Formula	System	Functional	Remark	Initial-state contribution to the O 1s binding energy shift from the average over O atoms in the defect-free film [eV]	Defect-induced initial-state shift in the O 1s binding energy of the same atom [eV]
InGaZnO4 in a low-density amorphous state at 4.75 g/cm³	O atom (bonded to 1 In, 1 Ga and 1 Zn; 3.81 Å from the defect) at an O vacancy (charge 0; the missing O was bonded to 3 In; nearest metals In at 1.9 Å, In at 2.0 Å, In at 3.0 Å, Zn at 3.3 Å and In at 3.6 Å)	DFT (r2SCAN)	not checked against measurements; a learned potential made the glass; with the core hole its sign may differ	0.37	0.03